DFT results

With r2SCAN+rVV10 with HSE06 band edges, we obtain for I4/mmm CaO2(001) on P4/nmm Ba2OTe(001) a valence offset (film less substrate) of -2.14 eV and a conduction offset (film less substrate) of 0.555 eV.
Calculations on Fm-3m ZrN(100) on I4/mcm BaTe2(112) with r2SCAN+rVV10 (remark: this method failed a lab check: work of separation) yield a work of separation of 1.10 J/m².
With DFT-r2SCAN, we obtain for a Ti3Sn/a-ZrO2 stack (remark: a learned potential made the glass) a work function of the parted electrode of 3.60 eV and a unrelaxed work of separation of 3.43 J/m².
With r2SCAN+rVV10 with HSE06 band edges, we obtain for P63mc CdS(11-20) on Pm-3m CsHgF3(110), fit 2 a valence offset (film less substrate) of 0.890 eV and a conduction offset (film less substrate) of 0.751 eV.